Simulation summary

orthorhombic ordered Ba0.5Sr2.5Ti2O7 [Cmmm, No. 65] by GGA-PBEsol → energy of mixing ΔE_mix (reference states: Sr3Ti2O7 and Ba3Ti2O7, both in space group I4/mmm) 1.688 meV per atom, hole effective mass (harmonic mean over directions) 1.287 mₑ